Computed values

| Formula | Symmetry | Theory | Remark | Debye temperature (elastic) [K] |
|---|---|---|---|---|
| Cs₂LiGaH₄F₂ | C2/m | r2SCAN | - | 241.3 |
| Sn₃PbSe₂Te₂ | I4/mmm | SevenNet-l3i5 (machine-learned potential) | - | 187.9 |
| Cd₄SeS₃ | Pm3̄m | PBE | - | 277.1 |
| TiSnO₄ | I4̄m2 | rigid-ion Morse (force field) | - | 549.0 |
| NaAgSc₂TeSe₃ | Pmmm | PET-MAD-S 1.6 (machine-learned potential) | - | 319.6 |
| Ga₅P₄As | Cm | MACE-MPA-0+D3(BJ) (machine-learned potential) | - | 372.0 |
| Hf₃Sn₃O₂ | P6̄2m | MACE-MPA-0 (machine-learned potential) | - | 273.8 |
| FeTeO₄F | C2/c | PBEsol | not the ground state | 334.9 |